DFT results

crystal	symmetry	case	method	remark	work function Φ [eV]
AgPt₅Ca₆	-	(010) thin film, ~7 Å slab cut parallel to {110} of the cubic parent structure, with Sr occupying the outermost Ca sites	MVS	doubtful	2.46
Ca2PtP	Amm2	(010) surface, 4.3 Å film	DFT (r2SCAN)	-	2.10